Calculated properties

## GeHgSeTe (No. 187)
rVV10 results
calculated Eg: 0.00 eV

## B5P3Sb2 (R3m), +1% biaxial strain in the (0001) plane
PBEsol results
remark: doubtful: the gap is so narrow that the bands may be crossed or inverted
calculated Eg: 0.08 eV

## AlGaSTe2 (No. 9)
DD-RSH-CAM results
calculated Eg: 2.95 eV

## BaMgAsBr (P4/nmm), -2% biaxial strain in the (110) plane
PBEsol results
calculated Eg: 1.10 eV

## irarsite (IrAsS) (No. 198)
LDA results
calculated Eg: 1.59 eV

## ordered MgHf0.5Zr0.5Pt2 (No. 123)
HSE06 results
calculated Eg: 0.00 eV

## Al7P2As3Sb2 (No. 160), (10-10)-plane biaxial strain: +1.5%
PBEsol results
remark: doubtful: the gap is so narrow that the bands may be crossed or inverted
calculated Eg: 0.09 eV

## Hf2ZnN (R-3m), +1.2% biaxial strain in the (0001) plane
optB86b-vdW results
calculated Eg: 0.00 eV

## ordered Cs0.5Na0.5TaO3 (No. 225)
r²SCANh results
calculated Eg: 3.29 eV

## K3OBr (No. 127)
M05 results
calculated Eg: 2.92 eV

## CdSb2 (cadmium antimonide) (No. 98), (110)-plane biaxial strain: +1.5%
HSE06 results
calculated Eg: 0.27 eV

## SrMgPdGe2 (strontium magnesium palladium germanide) (No. 22)
HISS results
calculated Eg: 0.00 eV

## ordered MoS1.75Se0.25 (No. 8)
HISS results
calculated Eg: 1.36 eV

## NaGaAs (sodium gallium arsenide) (No. 12)
B3LYP results
calculated Eg: 0.94 eV

## Pb2HfO4 (lead hafnium oxide) (No. 135), at the lattice parameters of Sn2HfO4
HSE06 results
calculated Eg: 3.07 eV

## PbCd3Se2S2 (C2), +1.5% shear strain between [001] and [010]
r2SCAN results
calculated Eg: 1.80 eV